{"compound": "Al2PAs (010) surface", "space_group": "No. 8", "system": "4.0-Å-thick slab", "method": "PBE", "ionization energy [eV]": 5.82}
{"compound": "InCu3O2", "space_group": "R-3m", "system": "(0001) surface, 9.8 Å film", "method": "WC", "ionization energy [eV]": 4.63}
{"compound": "SnGe (10-10) surface", "space_group": "No. 186", "system": "11.2 Å film with H-terminated surfaces", "method": "LDA", "ionization energy [eV]": 4.50}
{"compound": "zinc-blende AlP", "space_group": "F-43m", "system": "(110) surface, 7.8 Å film", "method": "MS2", "ionization energy [eV]": 6.10}